Simulation summary

Compound & Case & Method & Remark & Result \\
\hline
a Si dangling bond (backed by three C) near the interface of SiO2 on the polar faces of 4H-SiC & 0.8 Å into the 4H-SiC from interface 1, the Si face, (0001), of 4H-SiC against SiO2, total charge 0, reaction: Si-H + HF → Si-F + H2 & r2SCAN + harmonic transition-state theory & one path at one site in one model; only H's modes are counted; no tunnelling; not checked against measurements & forward H/D kinetic isotope effect at 125 °C 2.8; forward H/D kinetic isotope effect at 400 °C 1.8; k$_{r}$,H/k$_{r}$,D at 125 °C 1.2; k$_{r}$,H/k$_{r}$,D at 400 °C 1.3 \\
O-vacancy defect near the interface of an amorphous HfO$_{2}$ film on amorphous Al$_{2}$O$_{3}$ & 1.9 Å into the amorphous Al2O3 from interface 1, total charge +1, reaction: H in the O vacancy → the vacancy + H on a nearby anion & r2SCAN + harmonic transition-state theory & one path at one site in one model; only H's modes are counted; no tunnelling; not checked against measurements & forward H/D kinetic isotope effect at 125 °C 2.0; forward H/D kinetic isotope effect at 400 °C 1.7; k$_{r}$,H/k$_{r}$,D at 125 °C 4.1; k$_{r}$,H/k$_{r}$,D at 400 °C 2.5 \\
an O vacancy near the interface of amorphous HfO2 on amorphous InGaZn4O7 & 6.6 Å into the amorphous InGaZn4O7 from interface 2, total charge +1, reaction: H in the O vacancy → the vacancy + H on a nearby anion & r2SCAN + harmonic transition-state theory & one path at one site in one model; an end point may not be fully relaxed; the path dips below its start; only H's modes are counted; no tunnelling; not checked against measurements & forward H/D kinetic isotope effect at 125 °C 1.9; forward H/D kinetic isotope effect at 400 °C 1.6 \\
O-vacancy defect near the interface of an amorphous Al$_{2}$O$_{3}$ film on amorphous InGaZnO$_{4}$ & 2.4 Å into the amorphous InGaZnO4 from interface 1, total charge +1, reaction: H in the O vacancy → the vacancy + H on a nearby anion & r2SCAN + harmonic transition-state theory & one path at one site in one model; the reactants have a lower arrangement; only H's modes are counted; no tunnelling; not checked against measurements & forward H/D kinetic isotope effect at 125 °C 2.0; forward H/D kinetic isotope effect at 400 °C 1.6 \\
O-vacancy defect near the interface of an amorphous Al$_{2}$O$_{3}$ film on amorphous InGaZn$_{4}$O$_{7}$ & 0.2 Å into the amorphous InGaZn4O7 from interface 2, total charge +2, reaction: H in the O vacancy + H on a nearby anion → the vacancy + H2 & r2SCAN + harmonic transition-state theory & one path at one site in one model; only H's modes are counted; no tunnelling; not checked against measurements & forward H/D kinetic isotope effect at 125 °C 2.7; forward H/D kinetic isotope effect at 400 °C 2.0; k$_{r}$,H/k$_{r}$,D at 125 °C 1.9; k$_{r}$,H/k$_{r}$,D at 400 °C 1.9 \\
regular O atom near the a-HfO$_{2}$/a-In$_{3}$GaZn$_{2}$O$_{8}$ interface & 2.0 Å into the amorphous HfO2 from interface 1, total charge +1, reaction: O-H → H on another O, sought towards the channel's middle & r2SCAN + harmonic transition-state theory & one path at one site in one model; only H's modes are counted, with one too many at the saddle; no tunnelling; not checked against measurements & forward H/D kinetic isotope effect at 125 °C 1.1; forward H/D kinetic isotope effect at 400 °C 1.0 \\
an S vacancy near the interface of h-BN on monolayer MoS2 & 1.5 Å into the monolayer MoS2 from interface 1, total charge +1, reaction: H in the S vacancy → the vacancy + H on a nearby anion & r2SCAN+rVV10 + harmonic transition-state theory & one path at one site in one model; may include a change elsewhere in the stack; only H's modes are counted; no tunnelling; not checked against measurements & forward H/D kinetic isotope effect at 125 °C 1.0; forward H/D kinetic isotope effect at 400 °C 1.2; k$_{r}$,H/k$_{r}$,D at 125 °C 2.9; k$_{r}$,H/k$_{r}$,D at 400 °C 1.9 \\
host-network oxygen near the interface of a-InGaZnO$_{4}$ covered by a-SiO$_{2}$ (model 2) & 1.3 Å into the amorphous InGaZnO4 from interface 2, total charge +1, reaction: O-H → H on another O, sought towards the channel's middle & r2SCAN + harmonic transition-state theory & one path at one site in one model; only H's modes are counted; no tunnelling; not checked against measurements & forward H/D kinetic isotope effect at 125 °C 3.9; forward H/D kinetic isotope effect at 400 °C 2.5; k$_{r}$,H/k$_{r}$,D at 125 °C 3.8; k$_{r}$,H/k$_{r}$,D at 400 °C 2.4 \\
O-vacancy defect near the interface of an amorphous HfO$_{2}$ film on amorphous In$_{2}$O$_{3}$ & 2.6 Å into the amorphous In2O3 from interface 2, total charge +1, reaction: H in the O vacancy → the vacancy + H on a nearby anion & r2SCAN + harmonic transition-state theory & one path at one site in one model; may include a change elsewhere in the stack; only H's modes are counted; no tunnelling; not checked against measurements & forward H/D kinetic isotope effect at 125 °C 2.1; forward H/D kinetic isotope effect at 400 °C 1.6 \\
an N dangling bond (backed by two Si) near the interface of Si3N4 on the polar faces of Al0.25Ga0.75N & 5.2 Å into the amorphous Si3N4 from interface 1, the metal face, (0001), of Al0.25Ga0.75N against Si3N4, total charge +1, reaction: N-H + H on an anion → bare N + H2 & r2SCAN + harmonic transition-state theory & one path at one site in one model; the bonds that change differ from those named; a lower spin state wasn't relaxed; only H's modes are counted; no tunnelling; not checked against measurements & forward H/D kinetic isotope effect at 125 °C 11.3; forward H/D kinetic isotope effect at 400 °C 3.7; k$_{r}$,H/k$_{r}$,D at 125 °C 2.3; k$_{r}$,H/k$_{r}$,D at 400 °C 1.9 \\
germanium dangling bond with three silicon neighbors near the interface between SiO$_{2}$ and relaxed Si$_{0.75}$Ge$_{0.25}$(001) & 0.5 Å into the Si0.75Ge0.25 from interface 2, total charge +1, reaction: Ge-H + H on an anion → bare Ge + H2 & r2SCAN + harmonic transition-state theory & one path at one site in one model; only H's modes are counted; no tunnelling; the same calculation in HSE06 missed its lab check & forward H/D kinetic isotope effect at 125 °C 2.7; forward H/D kinetic isotope effect at 400 °C 1.9; k$_{r}$,H/k$_{r}$,D at 125 °C 1.7; k$_{r}$,H/k$_{r}$,D at 400 °C 1.8 \\
N dangling bond (backed by three Ga) near the interface of Si$_{3}$N$_{4}$ on the polar faces of GaN & 1.0 Å into the GaN from interface 2, the N face, (000-1), of GaN against Si3N4, total charge 0, reaction: among the atoms of N• + H2, a step that breaks N-Si and forms N-H and Si-N & r2SCAN + harmonic transition-state theory & one path at one site in one model; a more direct path may be much lower; only H's modes are counted; no tunnelling; not checked against measurements & forward H/D kinetic isotope effect at 125 °C 1.3; forward H/D kinetic isotope effect at 400 °C 1.4 \\